DFT results

r2SCAN gives Sn at the Rh/TiN coincidence phase boundary with (111) planes facing each other and N-terminated TiN (one solute atom per 1.00 nm², with TiN strained -0.4% and -0.4% to fit a 16:13 surface-cell match at 13.9° rotation) (remark: not checked against measurements; an idealized interface, with no sites tried inside the TiN; the host has moments that may be an artifact) a solute free-surface segregation energy, TiN fracture surface vs bulk Rh substitutional site (negative if favourable) of -1.03 eV.

r2SCAN predicts that H at an interstitial site near the interface between (1-100)-oriented 4H-SiC and its SiO2 overlayer (z = 1.8 Å into a-SiO2 (z = 0 at interface 2), nearest bonded atoms 1 O at q = +1 and 1 C at q = -1) (remark: one site in one model; the H stays a proton, with its electrons on the stack's own atoms; not converged with the cell's size; its depth differs with its charge; the same calculation in HSE06 missed its lab check) has a 0/-1 CTL referenced to the 4H-SiC VBM of 0.55 eV.

HSE06 on r2SCAN geometries predicts that a Zn atom (bonded to 4 O; 3.67 Å from the defect) (the higher in coupling of 2 such) at an O vacancy (charge +2; the missing O was bonded to 2 Ga and 1 Zn; nearest metals Ga at 1.9 Å, Zn at 2.2 Å, Zn at 3.3 Å, Zn at 3.5 Å and Zn at 3.5 Å) in amorphous Ga-Zn-O with Ga:Zn = 1:5 (remark: such values missed their lab check; a learned potential made the glass; includes a lasting rearrangement of the glass) has a ⁶⁷Zn quadrupole coupling C_Q (eQV_zz/h) of 20.1 MHz.

r2SCAN gives substitutional Na on the Si site in orthorhombic Si2ON2 (disilicon dinitride oxide) (Cmc21, No. 36) (remark: the spin is unsure) a no. of unpaired e⁻ (charge -1) of 2.